{"compound": "PtCl2(CO)2 adsorbed on Si-terminated PtSi(011) (axes b < a < c) precovered with 2.5 H per nm²", "system": "1.58 nm² cell", "method": "rev-vdW-DF2", "remark": "a pose with a barely broken bond is lower; an adsorbed state may be short-lived; it may split as it lands", "minimum adsorbate–surface Pt–Si distance [Å]": 2.44, "shortest Pt-Pt bond length at the adsorbate/surface interface [Å]": 2.78, "minimum adsorbate–surface C–Si distance [Å]": 1.92, "minimum adsorbate–surface Cl–Pt distance [Å]": 2.60, "d_max(Pt-C) within the adsorbate [Å]": 2.08, "d_max(C-O) within the adsorbate [Å]": 1.19}